First-principles data

We ran r²SCAN on BaSrTiTcO6 in F-43m, #216 and found that its net spin moment is 0.00 μB per atom.
We ran r²SCAN on Cs2Ni3Se4 in Fmmm, #69 and found that its net spin moment is 0.00 μB per atom.
We ran r²SCAN+rVV10 on TlBe2F5 in P321, #150 and found that its net spin moment is 0.00 μB per atom.
We ran r²SCAN on Hf9Nb3Re2 in P63/mmc and found that its net spin moment is 0.00 μB per atom.
We ran r²SCAN+rVV10 on Cs2CdTeI2 in Imm2, #44 and found that its net spin moment is 0.00 μB per atom.
We ran r²SCAN+U on Na6Ni3Sn7O20 in P21/m, #11 (remark: the magnetic order is undecided) and found that its net spin moment is 0.00 μB per atom.
We ran B3LYP on Cd2VO3(PO4) in Cm and found that its net spin moment is 0.00 μB per atom.
We ran r²SCAN+U on FeVO(PO4) in P-1, #2 and found that its net spin moment is 0.00 μB per atom.
When Hg2AsF6 in Cmmm, #65 is calculated with r²SCAN, the net spin moment is 0.00 μB per atom.
We ran r²SCANh on K2IrInH6 in Fm-3m, #225 and found that its net spin moment is 0.00 μB per atom.
When β-germanium tetrabromide is calculated with r²SCAN+D4, the net spin moment is 0.00 μB per atom.
When KBaHgBi in F-43m, #216 is calculated with GGA-PBE, the net spin moment is 0.00 μB per atom.
When Rb2NiBr6 in Fm-3m, #225 is calculated with r²SCAN+rVV10, the net spin moment is 0.22 μB per atom.
We ran HSE06 on sodium peroxide in P-62m, #189 and found that its net spin moment is 0.00 μB per atom.
We ran r²SCAN on LaMgCuAg in F-43m, #216 and found that its net spin moment is 0.00 μB per atom.
When manganese(III) fluoride in C2/m, #12 is calculated with r²SCAN+U, the net spin moment is 1.00 μB per atom.